Simulation summary

1. Zr36F [P-6m2], no spin: r2SCAN meta-GGA D_calc 6.41 g/cm^3, cohesive energy (E_coh) 5.65 eV/atom, total DOS at the Fermi energy 0.769 per eV per atom
2. orthorhombic Ba3O8Ti3 [Cmcm, orthorhombic]: r2SCAN meta-GGA D_calc 5.64 g/cm^3, formation energy ΔE_cp relative to the most competing phases 15 meV atom⁻¹, cohesive energy (E_coh) 6.31 eV/atom, total DOS at the Fermi energy 0.23 per eV per atom
3. Sc2NiSi2 [C2/m]: r2SCAN+rVV10 D_calc 4.25 g/cm^3, formation energy ΔE_cp relative to the most competing phases 3 meV atom⁻¹, cohesive energy (E_coh) 5.50 eV/atom, total DOS at the Fermi energy 0.42 per eV per atom
4. Tl2BaO2 [R-3m]: r2SCAN+U+rVV10 D_calc 8.63 g/cm^3, formation energy ΔE_cp relative to the most competing phases 28 meV atom⁻¹
5. orthorhombic As4Cd2Si [Pnma, orthorhombic]: r2SCAN meta-GGA D_calc 5.41 g/cm^3, formation energy ΔE_cp relative to the most competing phases 6 meV atom⁻¹, cohesive energy (E_coh) 2.79 eV/atom
6. Y4ZnSe3 [I4/mmm]: r2SCAN meta-GGA D_calc 5.63 g/cm^3, formation energy ΔE_cp relative to the most competing phases 13 meV atom⁻¹, total DOS at the Fermi energy 0.34 per eV per atom
7. orthorhombic InLiO4Sn [Imma, orthorhombic]: r2SCAN+rVV10 D_calc 5.74 g/cm^3, formation energy ΔE_cp relative to the most competing phases 41 meV atom⁻¹, cohesive energy (E_coh) 4.70 eV/atom
8. Zr2Ni3Si4 [Cmce]: GGA-PBEsol D_calc 6.50 g/cm^3, formation energy ΔE_cp relative to the most competing phases -17 meV atom⁻¹, total DOS at the Fermi energy 0.37 per eV per atom
9. monoclinic Mg12Se24SnZn11 [Pm, monoclinic]: HSEsol D_calc 4.27 g/cm^3, formation energy ΔE_cp relative to the most competing phases 53 meV atom⁻¹
10. cubic InNi4Sc [F-43m, cubic]: r2SCAN meta-GGA D_calc 8.18 g/cm^3, formation energy ΔE_cp relative to the most competing phases -55 meV atom⁻¹, total DOS at the Fermi energy 0.74 per eV per atom
11. LaSn5 [Immm]: r2SCAN+rVV10 D_calc 7.26 g/cm^3, formation energy ΔE_cp relative to the most competing phases 22 meV atom⁻¹, cohesive energy (E_coh) 3.98 eV/atom, total DOS at the Fermi energy 0.48 per eV per atom
12. monoclinic CSe48Si23 [C2, monoclinic]: rev-vdW-DF2 D_calc 3.73 g/cm^3, formation energy ΔE_cp relative to the most competing phases 53 meV atom⁻¹
13. orthorhombic BrCrTe [Pmmn, orthorhombic]: r2SCAN+rVV10 D_calc 5.44 g/cm^3, formation energy ΔE_cp relative to the most competing phases 27 meV atom⁻¹, cohesive energy (E_coh) 3.29 eV/atom, total DOS at the Fermi energy 0.17 per eV per atom
14. rhombohedral Fe9Hf2Zr [R-3m, rhombohedral]: r2SCAN meta-GGA D_calc 9.42 g/cm^3, formation energy ΔE_cp relative to the most competing phases 25 meV atom⁻¹, cohesive energy (E_coh) 5.21 eV/atom, total DOS at the Fermi energy 0.39 per eV per atom
15. orthorhombic Ag3Sn: r2SCAN meta-GGA D_calc 9.75 g/cm^3, formation energy ΔE_cp relative to the most competing phases 18 meV atom⁻¹, total DOS at the Fermi energy 0.26 per eV per atom [expt.: density = 9.83 g/cm³ (aged filings)]
16. hexagonal InNSc2 [P6_3/mmc, hexagonal], spin-restricted: r2SCAN meta-GGA D_calc 5.28 g/cm^3, cohesive energy (E_coh) 5.06 eV/atom, total DOS at the Fermi energy 0.811 per eV per atom